Calculated properties

Compound	Space group	Functional	N(E) within ~0.2 eV of EF [states/eV per atom]
Sr2TiRuO6	P4/mmm	DFT (PBE)	0.349